Calculated properties

La2CuRhO6 [R-3], at 300 K by r²SCAN => lattice contribution to the thermal conductivity 1.8 W m-1 K-1, isotopically pure lattice thermal conductivity 1.8 W m-1 K-1, lattice thermal conductivity κ<sub>L</sub> for 100 nm grains 1.6 W m-1 K-1, thermal diffusivity α (lattice only) 0.63 mm²/s, isochoric heat capacity per unit volume 2.84 MJ/(m³ K), specific-heat-weighted anharmonic phonon linewidth in percent of frequency 6.6
CoFeCrO<sub>4</sub> [Imma], 600 K by r2SCAN+U => lattice thermal conductivity along the a axis 12 W m-1 K-1, κ<sub>L</sub> along b 14 W m-1 K-1, lattice thermal conductivity along the c axis 11 W m-1 K-1
4H-barium manganite [P6<sub>3</sub>/mmc], 600 K by r2SCAN+U => lattice thermal conductivity along the a axis 3.3 W m-1 K-1, κ<sub>L</sub> along b 3.3 W m-1 K-1, lattice thermal conductivity along the c axis 3.7 W m-1 K-1
Y2CoPdO6 [P21/c], at 300 K by r2SCAN+U => lattice contribution to the thermal conductivity 5.5 W m-1 K-1, isotopically pure lattice thermal conductivity 5.5 W m-1 K-1, lattice thermal conductivity κ<sub>L</sub> for 100 nm grains 3.9 W m-1 K-1, thermal diffusivity α (lattice only) 1.9 mm²/s, isochoric heat capacity per unit volume 2.87 MJ/(m³ K), specific-heat-weighted anharmonic phonon linewidth in percent of frequency 2.0
Li<sub>16</sub>Nb<sub>2</sub>ON<sub>8</sub> [R-3], 300 K by r²SCAN => lattice contribution to the thermal conductivity 5.2 W m-1 K-1, isotopically pure lattice thermal conductivity 5.3 W m-1 K-1, lattice thermal conductivity κ<sub>L</sub> for 100 nm grains 4.1 W m-1 K-1, thermal diffusivity α (lattice only) 1.7 mm²/s, isochoric heat capacity per unit volume 3.07 MJ/(m³ K), specific-heat-weighted anharmonic phonon linewidth in percent of frequency 3.3
ordered Sn<sub>0.75</sub>Ge<sub>0.25</sub> [P-4m2], 600 K by r²SCAN (remark: metallic, and in good metals electrons carry most of the heat; by PBEsol + spin-orbit coupling, their part is 32 W/(m K) at 300 K; the lattice part leaves out scattering by electrons, so may be too high) => lattice contribution to the thermal conductivity 8.1 W m-1 K-1, isotopically pure lattice thermal conductivity 8.3 W m-1 K-1, lattice thermal conductivity κ<sub>L</sub> for 100 nm grains 3.9 W m-1 K-1, thermal diffusivity α (lattice only) 6.3 mm²/s, isochoric heat capacity per unit volume 1.28 MJ/(m³ K), specific-heat-weighted anharmonic phonon linewidth in percent of frequency 1.6
Zr<sub>3</sub>O [R32], 600 K by r²SCAN (remark: metallic, and in good metals electrons carry most of the heat; by r2SCAN, their part is 7.2 W/(m K) at 300 K; the lattice part leaves out scattering by electrons, so may be too high) => lattice thermal conductivity along the a axis 5.2 W m-1 K-1, κ<sub>L</sub> along b 5.2 W m-1 K-1, lattice thermal conductivity along the c axis 6.2 W m-1 K-1
double perovskite Sr<sub>2</sub>NdTaO<sub>6</sub>, 300 K by r²SCAN => lattice contribution to the thermal conductivity 2.3 W m-1 K-1, isotopically pure lattice thermal conductivity 2.3 W m-1 K-1, lattice thermal conductivity κ<sub>L</sub> for 100 nm grains 1.9 W m-1 K-1, thermal diffusivity α (lattice only) 0.99 mm²/s, isochoric heat capacity per unit volume 2.32 MJ/(m³ K), specific-heat-weighted anharmonic phonon linewidth in percent of frequency 4.0